ordered K0.5Li0.5CuBr2 (I222, orthorhombic), +0.5% uniaxial strain parallel to [010] by r2SCAN → energy relative to the unstrained cell 0.031 meV/atom, uniaxial stress, positive in tension 0.070 GPa
Y2CBr2 (R-3m, rhombohedral), [11-20], [0001] shear strain component = +2.4% by PET-MAD-S 1.6+D3(BJ) (machine-learned potential) → energy relative to the unstrained cell 0.384 meV/atom, shear stress 0.220 GPa
3R-MoS2 (R3m), +1% uniaxial strain along [1-100] by GFN1-xTB (tight binding) (remark: doubtful: it relaxed to a cell whose proportions differ from the given one's by over 8%) → energy relative to the unstrained cell 0.734 meV/atom, uniaxial stress, positive in tension 1.316 GPa
ordered Mg0.4Cd0.6S0.6Te0.4 (R3m, rhombohedral), +0.8% uniaxial strain parallel to [11-20] by PET-OMat-S+D3(BJ) (machine-learned potential) → energy relative to the unstrained cell 0.207 meV/atom, uniaxial stress, positive in tension 0.307 GPa
CdSnGeZnO4 (Pm), +4.5% shear strain between [010] and [001] by r2SCAN+D3(BJ) → energy relative to the unstrained cell 2.180 meV/atom, shear stress 1.099 GPa
A15 V3Ir, +3% [001] uniaxial strain, lateral dimensions fixed by SevenNet-0 (machine-learned potential) → energy relative to the unstrained cell 8.387 meV/atom, uniaxial stress, positive in tension 6.396 GPa
Rb2SeBr4 (I4/mmm, tetragonal), under biaxial strain of +2% in the (110) plane by BLYP → energy relative to the unstrained cell 1.191 meV/atom, mean in-plane stress, positive in tension 0.230 GPa
SrTa2S5O (Cm), +1% uniaxial strain along [001] by r2SCAN+rVV10 → energy relative to the unstrained cell 0.239 meV/atom, uniaxial stress, positive in tension 0.355 GPa
CaIn2O4 (Cmcm, orthorhombic), under biaxial strain of +1.5% in the (100) plane by r2SCAN+D4 → energy relative to the unstrained cell 5.770 meV/atom, mean in-plane stress, positive in tension 4.824 GPa
ordered Mg0.25Cd0.5Hg0.25S (I-42m, tetragonal), under biaxial strain of +0.5% in the (001) plane by r2SCAN → energy relative to the unstrained cell 0.180 meV/atom, mean in-plane stress, positive in tension 0.231 GPa
rock-salt YN (Fm-3m), +3% uniaxial strain along [001] by optB88-vdW → energy relative to the unstrained cell 10.74 meV/atom, uniaxial stress, positive in tension 7.567 GPa
Au2HgGeTe4 (I-42m), +1% uniaxial strain along [100] by HISS → energy relative to the unstrained cell 0.352 meV/atom, uniaxial stress, positive in tension 0.364 GPa
IrAsTe (Pmn21), +2% biaxial strain in the (100) plane, other dimensions held by optB86b-vdW → energy relative to the unstrained cell 15.67 meV/atom, mean in-plane stress, positive in tension 5.779 GPa
zinc-blende BN, +3.6% [111] uniaxial strain, lateral dimensions fixed by r2SCAN → energy relative to the unstrained cell 21.70 meV/atom, uniaxial stress, positive in tension 31.84 GPa
BiSbSTe2 (Cm, monoclinic), -1% uniaxial strain parallel to [010] by r2SCAN+D3(BJ) → energy relative to the unstrained cell 0.632 meV/atom, uniaxial stress, positive in tension -0.653 GPa
TlCoCl3 (P63/mmc, hexagonal), under biaxial strain of -2.4% in the (10-10) plane by PET-OMat-S (machine-learned potential) → energy relative to the unstrained cell 3.858 meV/atom, mean in-plane stress, positive in tension -1.092 GPa